Computed values

SnPb3SiS7 (space group P63)
functional: r²SCAN+rVV10
calculated min. direct gap: 0.82 eV